DFT results

orthorhombic Y₃RhIr₂ZnIn₂ (space group #38) / r2SCAN / reflectance (λ = 450 nm) 52 % / reflectance (λ = 550 nm) 51 % / reflectance (λ = 633 nm) 53 % / reflectance (λ = 650 nm) 54 %